Computed values

r2SCAN predicts that Ti$_2$Rh$_2$ZnGa (#12) (remark: doubtful: two programs disagree under PBEsol) has a 589 nm refractive index of 3.725.

LDA gives PbGe$_2$Si$_5$ (#25) (under 8 GPa pressure) (remark: doubtful) a 589 nm refractive index of 5.043 and an optical extinction coefficient at a wavelength of 589 nm of 0.871.

TASK predicts that Pb$_3$CdSe$_4$ (#38) (under 4 GPa pressure) (remark: doubtful) has a 589 nm refractive index of 4.349 and an optical extinction coefficient at a wavelength of 589 nm of 0.232.

PBEsol predicts that Mn2Au5 (C2/m) (no spin) (remark: doubtful: two programs disagree under PBEsol) has a 589 nm refractive index of 2.817 and a 193 nm refractive index of 1.254.

optPBE-vdW predicts that Mg$_2$Y$_3$ (#123) (under 6 GPa pressure) (remark: doubtful) has a 589 nm refractive index of 2.897 and a 193 nm refractive index of 1.253.

N12 gives AuSbAs (#198) (under 4 GPa pressure) (remark: doubtful) a 589 nm refractive index of 3.692 and an optical extinction coefficient at a wavelength of 589 nm of 4.281.

PBEsol gives MgBi$_2$O$_6$ (#12) (remark: doubtful: two programs disagree under PBEsol) a 589 nm refractive index of 2.640 and an optical extinction coefficient at a wavelength of 193 nm of 0.884.

mBEEF gives Au$_6$Al (#148) (remark: doubtful) a 589 nm refractive index of 1.267.

PBEsol predicts that La$_2$Pt$_4$InPb$_3$ (#115) has a 589 nm refractive index of 2.130, a 193 nm refractive index of 1.468 and an optical extinction coefficient at a wavelength of 193 nm of 2.176.

Experiment gives GeSe (Pnma) a refractive index of 4.25 (at 589 nm). r2SCAN+rVV10 predicts that GeSe (I4/mmm) (remark: doubtful) has a 589 nm refractive index of 5.874.

r2SCAN predicts that MnGaNO (#29) (remark: not the ground state; doubtful) has a 589 nm refractive index of 2.261.

r2SCAN predicts that V$_2$MoAl (#131) (remark: doubtful: two programs disagree under PBEsol) has a 589 nm refractive index of 3.804, an optical extinction coefficient at a wavelength of 589 nm of 3.768 and an optical extinction coefficient at a wavelength of 193 nm of 2.154.